First-principles data

[DFT-PBEsol] CoPtAl₂ (P2₁), uniaxial [100] strain of +0.75%: calculated band gap = 0.00 eV
[PET-OMat-S (machine-learned potential)] Cs2Mg2Zn6As3P3 (C2), C2 order with 73% unlike pairs: atomic volume = 24.0 Å³ per atom
[r2SCAN+D3(BJ)] C₁₈H₁₀Cl₂N₂O₄ (P2₁/c), P = 1.5 GPa: a-axis lattice constant = 12.08 Å, cell parameter along the b axis = 3.476 Å, length of lattice vector c = 17.50 Å, ρ = 1.946 g/cm3, mean distance to the closest neighbouring atom = 1.199 Å, minimum first-shell coordination distance d_min of N = 1.082 Å
[DFT-HSE06] Sc₂Rh₄CdAl (P4/mmm): lowest optical-branch frequency at the BZ center (negative for an imaginary mode) = 115.6 cm⁻¹
[DFT-r2SCAN] K₂CdSnI₆ (R3): directionally averaged hole effective mass (harmonic mean) = 0.752 m₀
[HSE06+D3] AlSeCl (Pmmn), P = 2 GPa: atomic volume = 20.5 Å³ per atom
[HLE17] WTiSn₂Se₈ (C2/m) (remark: doubtful: the average over energy may be far from the value at the Fermi level itself, and can even change the other way): average DOS within approximately ±0.4 eV of the Fermi level = 0.509 states/eV per atom
[DFT-PBEsol] CdSiBr₆ (R3̄): formation energy = -0.78 eV per atom